Calculations on Ti at the Σ9 symmetric tilt grain boundary with [1-10] tilt axis and (114) habit plane in fcc Rh (one segregated atom for every 1.23 nm² of boundary) with RPBE (remark: the same calculation in r2SCAN missed its lab check) yield a segregation energy from a substitutional site in bulk Rh (negative if bound) (most stable site) of -0.28 eV.